First-principles data

With HSE06, we obtain for Cl substituting for Se in Au3VSe4 (P-43m) (1 in 16) (remark: doubtful: it includes the strain energy of another functional's geometry) a substitution energy of -0.4 eV.
With SOGGA, we obtain for an aluminum-on-gallium substitution in GaGeLaRh₂ (I4mm) (1 out of 5) (remark: doubtful: it includes the strain energy of another functional's geometry) a substitution energy of 0.0 eV.
Calculations on Bi substituting for Ge in Mg3CuAl3Ge2 (P31m) (1 in 6) with PET-OMat-S (machine-learned potential) yield a substitution energy of 1.0 eV.
Calculations on a bismuth-on-tellurium substitution (site 3 of 3) in HfSe₃Te₃Zr₂ (P3m1) (1 out of 12) with rev-vdW-DF2 (remark: doubtful: it includes the strain energy of another functional's geometry) yield a substitution energy of 1.5 eV.
Calculations on an iodine-on-selenium substitution in Cu₂HgS₃SeSn (Cm) (1 out of 4) with N12 yield a substitution energy of 1.0 eV.
With r2SCAN+rVV10, we obtain for a ruthenium-on-bismuth substitution in Bi₂O₉Si₃ (P6₃/m) (1 out of 4) (remark: doubtful: it includes the strain energy of another functional's geometry) a substitution energy of 3.8 eV.
With N12, we obtain for a tin-on-germanium substitution in CuGdGe (P6₃/mmc) (1 out of 8) (remark: doubtful: it includes the strain energy of another functional's geometry) a substitution energy of 0.4 eV.
With r²SCAN, we obtain for a silicon-on-phosphorus substitution (site 1 of 5) in Al₅AsGaP₅ (Pm) (1 out of 10) a substitution energy of 2.9 eV.
Calculations on a tin-on-gallium substitution (site 1 of 8) in As₃Ga₈P₂Sb₃ (Pm) (1 out of 16) with r2SCAN+D3(BJ)-ATM yield a substitution energy of 1.3 eV.
Calculations on a lithium-on-palladium substitution in Ga₂LaPdRh (I4̄m2) (1 out of 5) with PET-MAD-S 1.6 (machine-learned potential) yield a substitution energy of 0.9 eV.
With MACE-MPA-0+D3(BJ) (machine-learned potential), we obtain for a mercury-on-silver substitution (site 1 of 3) in Ag₃CsF₆ (P1) (1 out of 9) a substitution energy of -0.8 eV.
Calculations on a tellurium-on-indium substitution in rocksalt indium monophosphide (1 out of 27) with LDA (remark: doubtful: it includes the strain energy of another functional's geometry) yield a substitution energy of 0.5 eV.
With r²SCAN, we obtain for a gallium-on-germanium substitution in Ge₂Pt₃Si₂ (P1̄) (1 out of 10) a substitution energy of -0.3 eV.
Calculations on a bismuth-on-tin substitution (next to 3 S and 3 Se) in PtS₄Se₄Sn₃ (Pm) (1 out of 6) with optB88-vdW (remark: doubtful: it includes the strain energy of another functional's geometry) yield a substitution energy of 1.2 eV.
With HSE06, we obtain for Ag substituting for Ni in MgNi2 (Fd-3m) (1 in 16) a substitution energy of 0.6 eV.
With r2SCAN+SOC, we obtain for a tellurium-on-sulfur substitution (next to 3 Nb) in a sheet of Nb₂NiS₄Se₂ (1 out of 12) (remark: doubtful: it includes the strain energy of another functional's geometry) a substitution energy of 1.0 eV.